According to r2SCAN, MnRhCuGa (F-43m) has a net spin moment of 0.0 Bohr magnetons per atom.
According to r2SCAN, Bi2Ru2Y7 (Imm2) has a d ln M/d ln V of 0.13 and a bulk modulus B of 66.4 GPa.
According to r2SCAN+rVV10, C8H19AlCl2N2 (P21) has an average atomic basin volume of nitrogen from Bader analysis of 11.8 Å³, an average atomic basin volume of hydrogen from Bader analysis of 6.8 Å³, an average atomic basin volume of aluminum from Bader analysis of 4.3 Å³, an average atomic basin volume of carbon from Bader analysis of 8.4 Å³ and an average atomic basin volume of chlorine from Bader analysis of 34.6 Å³.
According to r2SCAN+U shifted to the HSE06 gap, GdNiO2 (C2/m) has a RI at 589 nm (close to the ab-plane normal) of 2.14, an index of refraction at 589 nm along a principal axis tilted 9° from a of 2.31 and an index of refraction along b at a wavelength of 589 nm of 2.53.
At the r2SCAN level, Pt3Ba4Ge (Pmm2) shows a DOS at E_F with SOC of 0.43 per eV per atom.
At the HSE06 level, NaAg2US4 (I-4m2) shows a computed E_g^dir of 0.48 eV.
At the r2SCAN level, the 119Sn Mössbauer spectrum of Sc3NiAl3Sn2 (P-62m) shows a Sn isomer shift relative to CaSnO3 or SnO2 of 1.74 mm/s, a quadrupole splitting ΔE_Q of Sn of 0.94 mm/s, a V_zz(Sn) of -11.3 ×10²¹ V/m² and a Sn-site field-gradient asymmetry parameter of 0.00.
At the r2SCAN+rVV10 level, SnAc2Cl2 (P-3m1) shows an ab-plane effective electron mass of 0.34 mₑ and an electron effective mass along the c axis of 0.60 mₑ.
According to r2SCAN, Ir3MnBa2O12 (R-3m) has a mean Mn spin moment together with the spin it induces in its surroundings of 2.01 μ_B.
At the r2SCAN level, La4Pd3Au5 (Pm) shows an elastic shear modulus of 20.4 GPa, an E-modulus of 56.7 GPa, a Poisson's coefficient ν of 0.39, a mass density of 11.2 g/cc, a bulk modulus B of 84.0 GPa and a universal anisotropy of 1.3.
At the r2SCAN level, ordered Ta0.5Nb0.5Zn2 (F-43m) shows a V_zz(Ta) of 0.00 ×10²¹ V/m², a V_zz(Nb) of 0.00 ×10²¹ V/m², a V_zz(Zn) of 4.87 ×10²¹ V/m², a Zn-site field-gradient asymmetry parameter of 0.00, a magnitude of the Zn quadrupole coupling constant of 14.4 MHz and a highest-frequency Zn NQR line of 4.31 MHz.
According to r2SCAN+U, Fe4OF7 (Cmc21) has an elastic modulus c44 of 11.5 GPa, an elastic modulus c55 of 42.4 GPa and an elastic modulus c66 of 27.8 GPa.
According to r2SCAN, BaMg3In2 (P63/mmc) has an average atomic basin volume of barium from Bader analysis of 32.0 Å³, an average atomic basin volume of magnesium from Bader analysis of 11.2 Å³ and an average atomic basin volume of indium from Bader analysis of 54.0 Å³.
At the HSE06 level, Fr3YbF6 (R-3m) shows a computed E_g^dir of 6.63 eV.
At the r2SCAN level, Ag2YGdO4 (P-3m1) shows an effective mass of electrons of 0.65 mₑ.
At the r2SCAN+rVV10 level, ZrMnTe3 (P21/m) shows an elastic modulus c11 of 91.9 GPa, an elastic modulus c12 of 40.0 GPa, an elastic modulus c13 of 42.6 GPa, an elastic modulus c22 of 105 GPa, an elastic modulus c23 of 35.3 GPa and an elastic modulus c33 of 124 GPa.
At the r2SCAN level, BiMnZr4 (Pnma) shows a mean Bader charge on zirconium atoms of 0.87 e, a mean Bader charge on manganese atoms of -1.83 e and a mean Bader charge on bismuth atoms of -1.64 e.
According to r2SCAN+U shifted to the HSE06 gap, SrCoAs2O7 (P21/c) has a photon energy hν at the 1 per micron onset of direct absorption of 4.70 eV, a computed absorption onset energy minus bandgap of 0.48 eV, a photon energy hν at the 10 per micron onset of direct absorption of 5.87 eV, an absorption coefficient at 589 nm from direct transitions of 0.00 per μm and a photovoltaic efficiency limit of a 0.5 μm film from direct optical transitions of 0.0 %.
According to r2SCAN, Al3Ga2Zn3 (Cmcm) has a reflection dip wavelength λ_dip of 670 nm and a R_min at the reflectivity dip of 79 %.
According to r2SCAN, NiAgS4 (P2/c) has a DOS at the Fermi level of 0.70 per eV per atom.
At the r2SCAN level, SrFeGa3 (Pm-3m) shows an elastic modulus c11 of 183 GPa, an elastic modulus c12 of 8.0 GPa and an elastic modulus c44 of 17.2 GPa.
At the r2SCAN level, Zr3Al5 (Cmcm) shows an elastic shear modulus of 61.5 GPa, an E-modulus of 156 GPa, a Poisson's coefficient ν of 0.27, a mass density of 4.63 g/cc, a bulk modulus B of 112 GPa and a universal anisotropy of 0.13.
According to HSE06, ScMgIrSn (F-43m) has a computed electronic band gap of 1.1 eV.
According to r2SCAN, SnZn5Nd2 (Cmcm) has a distance between nearest zinc atoms of 2.53 angstrom, a nearest-neighbour Zn–Sn distance of 2.65 angstrom and a nearest-neighbour Nd–Zn distance of 3.12 angstrom.